Calculated properties

| Compound | System | Functional | Remark | Shortest Al-N bond distance [angstrom] | Longest Al–N bond length [angstrom] |
|---|---|---|---|---|---|
| AlN(0001) with 75% F coverage relative to the top-layer Al sites | surface Al atom (bonded to 3 N; 1.8 Å below the adsorbate-free surface's top heavy atom; one of 2 alike) beside intact adsorbed aniline, adsorbed at an areal density of 1.00/nm² | r2SCAN+rVV10 | the slab has an unscreened polarization field; a bond of the surface opens | 1.85 | 1.87 |